C7H3F2P in P2_1/m by AK13 => conduction-band effective mass 5.34 m_0
ordered Ba0.5Sr0.5AgP in P-3m1 by MS2 (remark: doubtful: the gap is so narrow that the bands may be inverted) => conduction-band effective mass 0.99 m_0
C2H8NO2P in P2_1/c by DFT-LDA => conduction-band effective mass 0.82 m_0
TeAsI in C2/m by DFT-LDA => conduction-band effective mass 0.23 m_0
PbLa2Nb2O9 in I4/mmm, in the unit cell of BaLa2Nb2O9 by r2SCAN meta-GGA => conduction-band effective mass 0.48 m_0
NaAu3HfTe4 in P-43m, +3.6% equibiaxial strain in (001), other strain components zero by TPSS => conduction-band effective mass 0.13 m_0
Au2ZnSiS4 in Pc by DFT-LDA (remark: doubtful) => conduction-band effective mass 0.73 m_0
Ba4Zn2N2AsP in Pm by r2SCAN meta-GGA => conduction-band effective mass 0.74 m_0
Rb3K2AgSb2 in R-3m by DFT (PBEsol) => conduction-band effective mass 0.17 m_0
ThSnSe3 in P2_1/m by r2SCAN meta-GGA => conduction-band effective mass 1.01 m_0
SrPbTeO6 in P312 by DFT-LDA => conduction-band effective mass 0.40 m_0
Pb3SSe2 in P-3m1 by r2SCAN meta-GGA (remark: doubtful) => conduction-band effective mass 0.15 m_0